DFT results

r2SCAN+rVV10//rev-vdW-DF2 run on the reaction Co(tmeda)Cl2* → Co(CH3N(CH2)CH2CH2N(CH3)CH3)Cl2* + H* on Al/Co-terminated CoAl(110), tmeda: tetramethylethylenediamine (remark: this method puts whole depositions too far uphill; the energy of spin polarization is rev-vdW-DF2's; may be off by tenths of an eV, from the treatment of spin; the slab's lower magnetic state isn't used) finished: ΔE_rxn (species adsorbed separately) = -0.84 eV
ωB97M-V//r2SCAN+rVV10 run on methylated amorphous SiO₂ with 2.8 Si-CH₃/nm² and 1.4 OH/nm² (model of SiOCH), reaction C3H9OSi* + H* → C3H10OSi at a full inhibitor layer of (dimethylamino)trimethylsilane (bound by SiMe3(NMe2) + H* → SiC3H9* + C2H7N; 0.7 per nm²), in-plane cell area 1.45 nm² (remark: r2SCAN+rVV10 missed its lab check on layers' densities and losses; from a constrained structure, not a true saddle; one patch of a glass that a learned potential made; the products lie above the transition state; the saddle may be that of another motion; the slab may have a lower form) finished: barrier height = 5.60 eV
ωB97M-V without VV10//ωB97X-D3(BJ) run on gaseous SiMe3(iBu), name: isobutyltrimethylsilane finished: permanent dipole moment = 0.09 D
LAK run on ScGe in Cmcm, r2SCAN structure, axes c < a < b finished: G/A (ballistic) across (111) = 0.565 ×10¹⁵ S/m²